formula, symmetry, case, functional, remark, result
amorphous 1:2:1 indium-gallium-zinc oxide, -, "O atom (neighbours Ga at 1.89 Å (which has 5 O), Ga at 1.89 Å (5 O), Zn at 1.98 Å (4 O)), pristine, quenched model 8, 1 eV broadening, energies calibrated against the measured ZnO peak", r²SCAN with a full core hole, such values missed their lab check; a learned potential made the glass, rising-edge energy at 0.25 Mb in the O K-edge absorption spectrum 532.54 eV; O K-edge absorption centroid position in the 528–548 eV window 538.43 eV; energy position E_max of the only O K-edge XAS maximum 534.9 eV
OH-terminated α-cristobalite SiO2(101) bearing 4.9 single Si–OH groups per square nanometer, -, "C atom (in C5HCuF6O2; bonded to H and 2 C) of the adsorbed product of the step O-H* + Cu(hfac)2 → O-Cu(hfac)* + Hhfac, θ = 0.61 nm⁻²", r²SCAN ΔSCF on r²SCAN+rVV10 geometries, not checked against measurements; the product may have lower forms, "ΔEB(C 1s) relative to C bound to 4 H in CH4(g) 0.30 eV; C 1s binding-energy shift excluding final-state relaxation, relative to C coordinated to 4 H in gaseous CH4 2.39 eV; core-hole screening part of the C 1s CLS relative to C coordinated to 4 H in an isolated CH4 molecule -2.09 eV"
"PH3/IrO2(110), clean surface", -, "coverage 0.83 per nm², reacted: split into PH2 (on Ir and O) and H (on Ir), 1 P-H bond opened", rev-vdW-DF2, the same calculation in r2SCAN+rVV10 missed its lab check; the thin slab distorts; other products may be lower, "adsorption energy with surface reaction, referenced to the gas-phase molecule (exothermic negative) -2.35 eV"
the reaction TaI5* → TaI4* + I* on Al-terminated Al3Ta(110) precovered with 17.2 Al per nm², -, 1.4 nm² cell, harmonic transition-state theory on optB88-vdW//rev-vdW-DF2, "the same calculation in rev-vdW-DF2 missed its lab check on clean surfaces' barriers; the surface itself rearranges; may be too fast, as any rise to the separated fragments isn't counted", log10 of the rate constant of the forward reaction in s⁻¹ at 200 °C 9.8; log10 of the rate constant of the forward reaction in s⁻¹ at 300 °C 10.2; log10 of the rate constant of the forward reaction in s⁻¹ at 400 °C 10.5
amorphous ternary oxide containing indium and zinc in a mole ratio of 1 to 1, -, "In atom (with a share of the trapped electrons; neighbours O at 2.12, 2.23, 2.36 and 2.39 Å; nearest metal Zn at 2.63 Å; 1.79 Å from the defect) at an O vacancy with one H 4.1 Å away (charge -1; as H on metal; the missing O was bonded to 2 In and 2 Zn; the metals nearest to the vacant site are Zn at 1.6 Å, In at 1.8 Å, In at 2.5 Å, In at 3.1 Å and Zn at 3.3 Å)", LAK ΔSCF on r²SCAN geometries, "not checked against measurements; a learned potential made the glass; metals trap two of the electrons, and in HSE06 such forms are almost never as stable as charge +1; without the cell's charged background, about 0.2 eV higher per unit of positive charge", core-electron binding energy shift ΔCEBE of In 3d from the In mean in the defect-free film -0.07 eV
reaction Al(iPr-amd)(CH3)* → Al(iPr-amd)* + CH3* on Al/Cu-terminated η2-CuAl(001) (axes b < c < a), -, "iPr-amd: N,N'-diisopropylacetamidinate", harmonic transition-state theory on RPBE//rev-vdW-DF2, "the barrier may be far too high, as the path may not begin at the reactant's lowest pose", "log10 of the rate constant of the forward reaction in s⁻¹ at 200 °C 13.0; log10 of the rate constant of the forward reaction in s⁻¹ at 300 °C 13.1; log10 of the rate constant of the forward reaction in s⁻¹ at 400 °C 13.1; log10 of the reverse rate constant in s⁻¹ at 300 °C, per site at unit coverages 11.7"
rutile SnO2, -, "Ga–vacancy complex (Ga_Sn–v_O), charge +2, spin 1/2, about Cs symmetry, nucleus: O with 1 Ga at 1.96 Å and 2 Sn at 2.11 Å, 2.74 Å from the atom with the most spin, mean of 2 alike", HSE, -, Np↑ − Np↓ in the atom's PAW sphere 0.026 electrons
RhAl, Pm-3m, "dissolved Ge, rich limits set by the pure elements or spontaneous vacancies, ignoring other compounds", RPBE on r²SCAN geometries, the same calculation in r2SCAN missed its lab check; this route is in doubt, "activation energy for Rh-vacancy-mediated diffusion at equilibrium under Rh-rich conditions, referenced to the most stable site 7.95 eV; activation energy for Al-vacancy-mediated diffusion at equilibrium under Rh-rich conditions, referenced to the most stable site 1.68 eV; activation energy for Rh-vacancy-mediated diffusion at equilibrium under Al-rich conditions, referenced to the most stable site 3.19 eV; activation energy for Al-vacancy-mediated diffusion at equilibrium under Al-rich conditions, referenced to the most stable site 3.26 eV"
"SiH2Cl2* → SiHCl2* + H* on NbSi2(10-12), Si-terminated, 7.8 CH3 nm⁻² precoverage", -, 1.53 nm² surface supercell, rev-vdW-DF2, "this method missed its lab check on clean surfaces' barriers; the surface itself rearranges; it may split as it lands; the layer rearranges into a higher form than its reference, and a lower one may exist; may include a further rebuilding of the surface; the barrier may be far too high, as the top wasn't joined to the reactant; no saddle, as the path falls straight to the products", "barrier along the proposed path, relative to the adsorbed reactant 0.68 eV"
"protolysis of CpRh(CO)2 by CH3CH2OH in the gas phase, giving Rh(CH3CH2O)(CO)2 and cyclopentadiene", -, -, ωB97X-D3(BJ), -, entropy change from separated reactants to the transition state on the singlet potential energy surface at 298 K and 1 bar -176.7 J/(mol K); ZPE correction to the singlet barrier height measured from the isolated reactants -8.4 kJ/mol
amorphous In-Ga oxide (In:Ga = 1:5), -, "O atom (bonded to 3 Ga; 3.46 Å from the defect) at interstitial H (charge +1; as a hydroxyl; nearest metals Ga at 2.4 Å, Ga at 2.5 Å, Ga at 2.6 Å, Ga at 3.0 Å and Ga at 3.4 Å)", LAK on r²SCAN geometries, such values missed their lab check; a learned potential made the glass, ¹⁷O quadrupolar coupling constant C_Q 5.35 MHz
isolated Cl atom adsorbed on the bare Ta termination of θ-TaN(0001), -, -, rev-vdW-DF2, the same calculation in r2SCAN+rVV10 missed its lab check on barriers, hopping diffusion barrier E_hop along the lowest-barrier direction 0.420 eV
polar orthorhombic (Pca21) ZrO2 with Ga on 12.5% of the cation sites and compensating vacancies on 3.12% of the O sites, -, "clamped to the polar phase's (111) plane at 0% biaxial strain, in its own lowest orientation, one quasi-random Zr28Ga4O62 cell", HSE06 on r²SCAN+rVV10 geometries, not checked against measurements; the polar phase is strongly distorted; the best-oriented polar phase is strongly distorted, "HOMO energy relative to the polar Pca2_1 film, anion-aligned 0.00 eV; ΔEC relative to the polar Pca21 film (aligned at the anions) 0.00 eV"
solid Pd(C8H5F3NO)2 (C8H5F3NO has SMILES [O-]C(=Cc1ccccn1)C(F)(F)F), -, "molecular crystal, space group P-1, Z = 2 in the primitive cell", PBE0-D4//rev-vdW-DF2, "the same calculation in rev-vdW-DF2 missed its lab check on differences between like compounds; melting and decomposition are ignored; this method overstates metal-organics' vapor pressures, on average over tenfold; a very soft mode may overstate the entropy and pressure", log10 of the vapor pressure in Pa at 25 °C -6.0; log10 of the vapor pressure in Pa at 150 °C 1.2; log10 of the vapor pressure in Pa at 200 °C 2.9; log10 of the vapor pressure in Pa at 250 °C 4.3; sublimation point at 1 Torr 449 K
4H-SiC, -, "Be–Cl complex (Be_Si–Cl_C), hexagonal C site plus cubic (k) Si site, M(q = 0) = 1 μ_B, M(q = -1) = 0 μ_B", HISS, depends on the cell's size; such values missed their lab check, "reorganisation energy λ for q = 0, starting at the q = -1 equilibrium geometry 0.63 eV; HR factor, q = 0, starting at the q = -1 geometry 9.6; effective harmonic phonon energy of the q = 0 potential energy curve in the 0/-1 configuration coordinate diagram 62 meV; reorganisation energy λ for q = -1, starting at the q = 0 equilibrium geometry 0.49 eV; HR factor, q = -1, starting at the q = 0 geometry 7.1; effective harmonic phonon energy of the q = -1 potential energy curve in the 0/-1 configuration coordinate diagram 63 meV"
a single N adatom on Ta(100), -, -, r²SCAN+rVV10, this method missed its lab check on barriers, hopping diffusion barrier E_hop along the lowest-barrier direction 1.547 eV
amorphous 5:1:3 indium-gallium-zinc oxide, -, "Zn atom (bonded to 5 O; 3.43 Å from the defect) at an O vacancy holding one H (charge -1; as H on metal; the missing O was bonded to 3 In and 1 Zn; nearest metals In at 2.0 Å, In at 2.0 Å, Zn at 2.3 Å, In at 2.5 Å and In at 3.7 Å)", LAK on r²SCAN geometries, "such values missed their lab check; a learned potential made the glass; it may ionize in a larger cell; metals trap two of the electrons, and in HSE06 such forms are almost never as stable as charge +1", ⁶⁷Zn NQCC (C_Q) 12.9 MHz
antiparallel CdI2 bilayer undergoing an interlayer translation from the AbC AcB to the AbC BaC registry, -, "site letters run upward through the stack, cations lowercase and anions uppercase", rev-vdW-DF2, not checked against measurements; sensitive to the choice of valence shells, shear domain-wall energy per unit length in the FK model 0.414 eV/nm; line energy of a tensile domain wall in the Frenkel-Kontorova model 0.713 eV/nm; tensile DW width (FK model) 4.79 nm
amorphous 3:2:1 indium-gallium-zinc oxide, -, "Zn atom (bonded to 5 O; to 4 O without the defect; 2.33 Å from the defect) at an O vacancy holding one H (charge +1; as H on metal; the missing O was bonded to 1 In, 1 Ga and 1 Zn; nearest metals Ga at 1.8 Å, In at 2.1 Å, Zn at 2.3 Å, Ga at 3.1 Å and In at 3.7 Å)", r²SCAN, such values missed their lab check; a learned potential made the glass, ⁶⁷Zn NQCC (C_Q) 19.3 MHz; EFG asymmetry parameter η 0.31
Ir, Fm-3m, "free-standing 5.12 nm thick (111) film, 23 atomic layers, 300 K, current along [1-21]", RPBE on rescaled r²SCAN geometries, not checked against measurements, Sharvin conductance per width GSh/W at a Fermi-level offset of -0.2 eV 111 G₀/nm; Sharvin conductance per width GSh/W at a Fermi-level offset of -0.1 eV 110 G₀/nm; Sharvin conductance per width GSh/W at a Fermi-level offset of +0.1 eV 108 G₀/nm; Sharvin conductance per width GSh/W at a Fermi-level offset of +0.2 eV 109 G₀/nm
Mo(110) (clean surface), -, "ordered monolayer of the sulfonic acid C10H5F17O3S (R-SO3H → RSO3* + ½ H2, R = 1H,1H,2H,2H-perfluorodecyl)", optB88-vdW on rev-vdW-DF2 geometries, this kind of calculation missed its lab check, "energetically most favorable coverage on a per-molecule basis (out of 2.38, 2.86 and 3.58) 3.58 molecules/nm²"
an O vacancy in amorphous In-Si oxide (In:Si = 14:1), -, -, DD-PBE0, a learned potential made the glass; not checked against measurements; only 6 of 24 sites gave a value; in r2SCAN it would probably ionise first at most sites; a larger cell would probably lower r2SCAN's barrier at most sites, "inter-site standard deviation of the lowest single-step vacancy migration energy, charge 0 0.63 eV"
bare Ag(111), -, "ordered monolayer of the alkyne C10H18 (R-C≡CH → RCC* + ½ H2, R = octyl), 3.97 molecules per nm², 2 per cell", BEEF-vdW on rev-vdW-DF2 geometries, not checked against measurements, grafting energy per molecule from the vapour onto the ungrafted surface (favourable when negative) -0.12 eV; work function Φ of the uncoated substrate 4.67 eV
"a-InGaZnO4 (low density, 5.53 g/cc)", -, "O atom (of a hydroxyl; neighbours Zn at 2.03 Å (which has 4 O), Zn at 2.05 Å (4 O), In at 2.47 Å (6 O); H at 0.968 Å; 0.97 Å from the defect) at interstitial H (charge +1; as a hydroxyl; nearest metals Zn at 2.5 Å, Zn at 2.5 Å, In at 2.8 Å, Zn at 3.4 Å and In at 3.5 Å)", LAK with a full core hole on r²SCAN geometries, such values missed their lab check; a learned potential made the glass, "O K-edge NEXAFS onset shift referenced to the same atom without the defect 1.34 eV; ΔE_centroid (O K-edge XAS, relative to the same atom without the defect) 0.76 eV"
m-ZrO2, -, "Pd replacing Zr (Pd_Zr), N↑ − N↓ equivalent to 2 μB at q = +2 and 1 μB at q = +1, higher-lying local minimum at q = +2", HSE, the same atoms are lower as another defect; such energies were too low in their lab check, "Eem for electron capture at q = +2 (vertical, if radiative) 3.82 eV"
m-HfO2, -, "Ta–N complex (Ta_Hf–N_i), q = 0, 3-fold coordinated O site, host O–Hf bond lengths 2.04–2.14 Å", r²SCAN, -, q_Bader(O) for one atom 3.7 Å from the defect center -1.28 e; q_Bader(O) for one atom 5.7 Å from the defect center -1.28 e
the reaction Al(dmap)Cl* → Al(dmap)* + Cl* on Al-terminated Ni2Al3(10-11), -, dmap: 1-dimethylamino-2-propoxide, r²SCAN+rVV10//rev-vdW-DF2, the same calculation in rev-vdW-DF2 missed its lab check; an earlier saddle may be higher, "forward barrier Ea,fwd, referenced to the adsorbed reactant 0.38 eV"
a CuInP2S6-type monolayer of AgBiP2S6, -, "relaxed from a polar start, dipole pointing up", r²SCAN, not checked against measurements; it has no polar well, in-plane lattice parameter a 6.409 Å; thickness t between the top and bottom planes of atoms 3.43 Å; ΔV (vacuum above minus vacuum below) 0.001 V
adsorbate-free Cu (111) facet, -, "N atom (bonded to C and Mo) of intact adsorbed Mo(NtBu)2(NMe2)2, θ = 0.67 nm⁻²", r²SCAN ΔSCF on r²SCAN+rVV10 geometries, "its lab check passed, but had no case like this; a charge-transfer final state, so the main line may lie higher", "N 1s BE (vs. EF, one-point calibration to experiment) 397.24 eV"
"MgCp2 adsorbed on hydroxylated α-Al2O3(0001), with 15.3 bridging OH per nm²", -, "adsorbed without dissociation, 0.73/nm²", r²SCAN+rVV10, "partly dissociated, with a bond stretched by over 18%", largest C-C bond length change upon adsorption 0.023 Å; largest adsorption-induced change in C-H bond length 0.014 Å
Ti, P6_3/mmc, "vacancy-assisted Fe migration, substitutional on the Ti site, paired with V_Ti", PBEsol on r²SCAN geometries, the same calculation in r2SCAN missed its lab check on differences between solutes; a lower path may be missing, intrinsic diffusion activation energy (equilibrium vacancies) 2.77 eV; activation energy for diffusion with a frozen-in vacancy concentration 0.55 eV
beta-Ga2O3, C2/m, "Cl on O's site next to Li on Ga's site, charge +1, spin 1, on the Ga site with 4 O at a mean 1.84 Å and the O site with 3 Ga at a mean 1.91 Å, about Cs symmetry, nucleus: Ga with 4 O at 1.83 to 1.86 Å, 3.19 Å from the atom with the most spin, mean of 2 alike", HSE, the isotropic part lacks core polarization, ⁶⁹Ga A-tensor eigenvalue of least magnitude -9.94 MHz; middle principal value of A(⁶⁹Ga) by magnitude -10.8 MHz; largest-magnitude principal value of the ⁶⁹Ga hyperfine tensor -10.9 MHz